DFT results

At the G0W0 from r²SCAN level, MAX-phase GaTi<sub>2</sub>C shows a τ<sub>e</sub> at 2 eV (G₀W₀) of 6.9 fs, a G0W0 electron inelastic mean free path at 2 eV of 2.21 nm, a G0W0 electron inelastic mean free path at 5 eV of 0.5 nm, a G0W0 hole lifetime at 2 eV of 6.5 fs and a hot-hole inelastic mean free path λ<sub>h</sub> at 2 eV from one-shot GW of 2.8 nm.
At the G0W0 from r²SCAN level, the nickel zinc antimonide Ni<sub>6</sub>ZnSb (#187) shows a τ<sub>e</sub> at 2 eV (G₀W₀) of 5.4 fs, a G0W0 electron inelastic mean free path at 2 eV of 4.3 nm, a G0W0 electron inelastic mean free path at 5 eV of 1.2 nm, a G0W0 hole lifetime at 2 eV of 1.7 fs and a hot-hole inelastic mean free path λ<sub>h</sub> at 2 eV from one-shot GW of 0.1 nm.
At the G0W0 from r²SCAN level, YIr2B2C (I4/mmm) shows a τ<sub>e</sub> at 2 eV (G₀W₀) of 11.4 fs, a G0W0 electron inelastic mean free path at 2 eV of 6.8 nm, a G0W0 electron inelastic mean free path at 5 eV of 1.6 nm, a G0W0 hole lifetime at 2 eV of 4.1 fs and a hot-hole inelastic mean free path λ<sub>h</sub> at 2 eV from one-shot GW of 1.58 nm.
At the G0W0 from r²SCAN level, 1T-HfTe<sub>2</sub> shows a τ<sub>e</sub> at 2 eV (G₀W₀) of 5.0 fs, a G0W0 electron inelastic mean free path at 2 eV of 1.58 nm, a G0W0 electron inelastic mean free path at 5 eV of 1.7 nm, a G0W0 hole lifetime at 2 eV of 7.2 fs and a hot-hole inelastic mean free path λ<sub>h</sub> at 2 eV from one-shot GW of 3.4 nm.
At the G0W0 from r²SCAN level, Ti<sub>4</sub>CN (#14) shows a τ<sub>e</sub> at 2 eV (G₀W₀) of 5.2 fs, a G0W0 electron inelastic mean free path at 2 eV of 0.9 nm, a G0W0 electron inelastic mean free path at 5 eV of 0.2 nm, a G0W0 hole lifetime at 2 eV of 3.0 fs and a hot-hole inelastic mean free path λ<sub>h</sub> at 2 eV from one-shot GW of 1.0 nm.
At the G0W0 from r²SCAN level, the copper mercury telluride CuHg<sub>2</sub>Te<sub>3</sub> (#44) shows a τ<sub>e</sub> at 2 eV (G₀W₀) of 11.8 fs, a G0W0 electron inelastic mean free path at 2 eV of 6.1 nm, a G0W0 electron inelastic mean free path at 5 eV of 1.75 nm, a G0W0 hole lifetime at 2 eV of 1.9 fs and a hot-hole inelastic mean free path λ<sub>h</sub> at 2 eV from one-shot GW of 0.5 nm.
According to G0W0 from r²SCAN, Ti<sub>4</sub>Re<sub>3</sub>Al intermetallic (#47) has a τ<sub>e</sub> at 2 eV (G₀W₀) of 12.1 fs, a G0W0 electron inelastic mean free path at 2 eV of 3.5 nm, a G0W0 electron inelastic mean free path at 5 eV of 0.7 nm, a G0W0 hole lifetime at 2 eV of 4.4 fs and a hot-hole inelastic mean free path λ<sub>h</sub> at 2 eV from one-shot GW of 0.96 nm.
According to G0W0 from r²SCAN, the tantalum niobium antimonide TaNb<sub>4</sub>Sb<sub>2</sub> (#139) (start: r²SCAN) has a τ<sub>e</sub> at 2 eV (G₀W₀) of 9.4 fs, a G0W0 electron inelastic mean free path at 2 eV of 3.3 nm, a G0W0 hole lifetime at 2 eV of 4.1 fs, a hot-hole inelastic mean free path λ<sub>h</sub> at 2 eV from one-shot GW of 1.0 nm and a G0W0 electron inelastic mean free path at 5 eV of 0.82 nm.
At the G0W0 from r²SCAN level, Li2SrMg2 (R-3m) shows a τ<sub>e</sub> at 2 eV (G₀W₀) of 4.0 fs, a G0W0 electron inelastic mean free path at 2 eV of 1.6 nm, a G0W0 electron inelastic mean free path at 5 eV of 0.6 nm, a G0W0 hole lifetime at 2 eV of 2.2 fs and a hot-hole inelastic mean free path λ<sub>h</sub> at 2 eV from one-shot GW of 1.3 nm.
According to G0W0 from r²SCAN, Zn3TcZr4 (Im-3m) has a τ<sub>e</sub> at 2 eV (G₀W₀) of 7.0 fs, a G0W0 electron inelastic mean free path at 2 eV of 2.3 nm, a G0W0 electron inelastic mean free path at 5 eV of 0.5 nm, a G0W0 hole lifetime at 2 eV of 4.6 fs and a hot-hole inelastic mean free path λ<sub>h</sub> at 2 eV from one-shot GW of 1.3 nm.
According to G0W0 from r²SCAN, TiS (P-6m2) has a τ<sub>e</sub> at 2 eV (G₀W₀) of 5.44 fs, a G0W0 electron inelastic mean free path at 2 eV of 1.4 nm, a G0W0 electron inelastic mean free path at 5 eV of 0.6 nm, a G0W0 hole lifetime at 2 eV of 3.6 fs and a hot-hole inelastic mean free path λ<sub>h</sub> at 2 eV from one-shot GW of 1.5 nm.
At the G0W0 from r²SCAN level, Ta4Nb2C5 (C2/m) shows a τ<sub>e</sub> at 2 eV (G₀W₀) of 9.4 fs, a G0W0 electron inelastic mean free path at 2 eV of 3.6 nm, a G0W0 electron inelastic mean free path at 5 eV of 0.7 nm, a G0W0 hole lifetime at 2 eV of 11.4 fs and a hot-hole inelastic mean free path λ<sub>h</sub> at 2 eV from one-shot GW of 5.3 nm.
According to G0W0 from r²SCAN, SrRu<sub>2</sub> intermetallic (#227) (start: r²SCAN) has a τ<sub>e</sub> at 2 eV (G₀W₀) of 3.8 fs, a G0W0 electron inelastic mean free path at 2 eV of 1.4 nm, a G0W0 hole lifetime at 2 eV of 2.5 fs, a hot-hole inelastic mean free path λ<sub>h</sub> at 2 eV from one-shot GW of 0.7 nm and a G0W0 electron inelastic mean free path at 5 eV of 0.6 nm.
At the G0W0 from r²SCAN level, the strontium germanide Sr<sub>5</sub>Ge<sub>3</sub> (#140) shows a τ<sub>e</sub> at 2 eV (G₀W₀) of 6.4 fs, a G0W0 electron inelastic mean free path at 2 eV of 1.3 nm, a G0W0 electron inelastic mean free path at 5 eV of 0.4 nm, a G0W0 hole lifetime at 2 eV of 2.3 fs and a hot-hole inelastic mean free path λ<sub>h</sub> at 2 eV from one-shot GW of 0.6 nm.
At the G0W0 from r²SCAN level, Y<sub>2</sub>Zn<sub>3</sub> intermetallic (#63) (start: r²SCAN) shows a τ<sub>e</sub> at 2 eV (G₀W₀) of 3.4 fs, a G0W0 electron inelastic mean free path at 2 eV of 1.6 nm, a G0W0 hole lifetime at 2 eV of 2.0 fs, a hot-hole inelastic mean free path λ<sub>h</sub> at 2 eV from one-shot GW of 1.2 nm and a G0W0 electron inelastic mean free path at 5 eV of 0.5 nm.
At the G0W0 from r²SCAN level, FeB-type ZrGe shows a τ<sub>e</sub> at 2 eV (G₀W₀) of 10.8 fs, a G0W0 electron inelastic mean free path at 2 eV of 4.9 nm, a G0W0 electron inelastic mean free path at 5 eV of 0.7 nm, a G0W0 hole lifetime at 2 eV of 11.1 fs and a hot-hole inelastic mean free path λ<sub>h</sub> at 2 eV from one-shot GW of 3.4 nm.